* La2Sb4O8BrCl (I4/mmm): DFT-HSE06 calculated electronic band gap 1.30 eV
* monoclinic Sc5ZrRu6 (C2/m, No. 12), tantalum incorporated on the scandium sublattice (Ta_{Sc}) (site 3 of 3), 1 in 10: DFT-PBEsol substitutional energy -0.69 eV